| Compound | System | Theory | Remark | Result |
|---|---|---|---|---|
| pristine β-Si3N4(0001) | Cl atom (bonded to Zr) of intact adsorbed ZrCl4, surface coverage 0.67 nm⁻² | r²SCAN ΔSCF on r²SCAN+rVV10 geometries | its lab check passed, but had no case like this; the surface is metastable, as it has a lower form | Cl 2p3/2 core ionization energy (relative to the vacuum level of the surface with no adsorbate, calibrated using one experimental peak) 203.75 eV |
| bare (010) surface of NiSi (space group Pnma, b < a and b < c) | Cl atom (in Cl2P; bonded to P, and to Ni of the surface) of reacted PCl3 (split into Cl2P (on Ni and Si) and Cl (on Si)), surface coverage 0.89 nm⁻² | RPBE ΔSCF on r²SCAN+rVV10 geometries | its lab check passed, but had no case like this; the thin slab distorts; the surface is metastable, as it has a lower form; other products may be lower | binding energy of the Cl 2p3/2 photoemission line (zero at the Fermi level, calibrated using one measured line) 199.36 eV |